HSE06 predicts that In at the W position (InW) in 2H-Se2W (space group P6_3/mmc) (remark: not checked against measurements) has an acceptor level (0/−) above E_v of 0.61 eV, an acceptor level (0/−) below E_c of 0.90 eV, a double acceptor level (−/2−) above E_v of 1.16 eV and a double acceptor level (−/2−) below E_c of 0.36 eV. PBEsol gives interstitial F at the Σ5 (310)[001] symmetric tilt grain boundary in θ-CuAl2 (solute coverage of one atom per 0.91 nm²) (remark: not checked against measurements) a solute-induced change in the work of separation per solute atom in the Rice-Wang model, solute staying where cleavage leaves it (negative = embrittling) of -1.47 eV. RPBE gives a Cl adatom on Cu(100) (remark: not checked against measurements) an adsorption energy relative to the free atom (negative = bound) of -3.027 eV. PBEsol gives sphalerite-type GaN with Sc occupying 33.3% of the cation sublattice (stress-free, Ga32Sc16N48 SQS supercell, one configuration) (remark: not checked against measurements) a relative energy with respect to the wurtzite phase of 63.0 meV per formula unit.